First-principles data

crystal & system & theory & remark & result \\
\hline
Si-Si scission by H2O(l) (Si model cluster: Si(OH)$_3$-SiH$_3$) & 3 further explicit waters, in pure water, associative path & ωB97M-V/SMD//B3LYP-D4 & this method missed its lab check; the change with temperature is unreliable & Gibbs free energy barrier at 80 °C (largest rise from the reactants or any preceding minimum) 107.3 kJ/mol; common logarithm of the transition-state theory (TST) rate per bond per second in pure water at 80 °C -3.0; Gibbs free energy barrier at 160 °C (largest rise from the reactants or any preceding minimum) 121.7 kJ/mol; common logarithm of the transition-state theory (TST) rate per bond per second in pure water at 160 °C -1.7 \\
H$_2$(ads) on TiSi(210) (Si-term., b < c < a) & - & rev-vdW-DF2 & this method missed its lab check & adsorption energy ΔE$_{ads}$ (exothermic negative) -0.38 eV \\